DFT results

a-(ZnO)0.718(In2O3)0.25(Ga2O3)0.032; DFT-r2SCAN (remark: a learned potential made the glass); ε(0) 15.1
a-(HfO2)0.901(Ta2O5)0.06(Y2O3)0.038; DFT-r2SCAN (remark: a learned potential made the glass); ε(0) 18.3